First-principles data

| formula | symmetry | functional | distance to the next valence band [eV] |
|---|---|---|---|
| Rb$_{2}$B$_{4}$O$_{5}$(OH)$_{4}$·H$_{2}$O | P$\bar{1}$, no. 2 | DFT-r2SCAN | 0.00 |
| Tl$_{2}$BiAuCl$_{6}$ | P1, no. 1 | r2SCAN+rVV10 | 0.56 |
| PIO$_{4}$ | C2/c, no. 15 | DFT-r2SCAN | 0.12 |
| ZnPtTeO$_{6}$ | P$\bar{3}$1c, no. 163 | DFT-r2SCAN | 0.00 |
| RbHgCl$_{3}$ | C2/m, no. 12 | r2SCAN+rVV10 | 0.03 |
| C$_{10}$H$_{12}$O$_{3}$ | P$\bar{1}$, no. 2 | r2SCAN+rVV10 | 0.00 |
| Rb$_{2}$PbHf$_{3}$O$_{8}$ | R3m, no. 160 | DFT-r2SCAN | 0.16 |
| RbTa(AsO4)2 | C2/m | DFT-r2SCAN | 0.03 |
| K$_{2}$PbHgF$_{6}$ | P4mm, no. 99 | DFT-r2SCAN | 1.06 |
| Mg$_{3}$BiN | Pm$\bar{3}$m, no. 221 | DFT-r2SCAN | 0.00 |
| Na$_{4}$Sm$_{3}$BiSe$_{8}$ | R$\bar{3}$m, no. 166 | r2SCAN+rVV10 | 0.00 |
| K$_{2}$BaP$_{2}$O$_{7}$ | R32, no. 155 | DFT-r2SCAN | 0.01 |
| C$_{10}$H$_{16}$MgO$_{14}$ | P2/m, no. 10 | r2SCAN+rVV10 | 0.10 |
| TlTbP$_{2}$Se$_{6}$ | P2$_{1}$, no. 4 | r2SCAN+rVV10 | 0.09 |
| LuBi2O4Cl | P4/mmm | DFT-r2SCAN | 0.79 |
| SrAg2SiSe3S | P1 | r2SCAN+rVV10 | 1.68 |